Computed values

Calculations on B₂PtRh₄ in Ima2 with r²SCAN yield a real relative permittivity (n² − k²) at 633 nm of -12 and an imaginary part of the dielectric constant at a wavelength of 633 nm of 22.